First-principles data

A (001)-oriented film of RbBr (~10 Å thick, outermost Rb replaced by Cs) was studied in rSCAN, where its electron affinity equals 0.85 eV.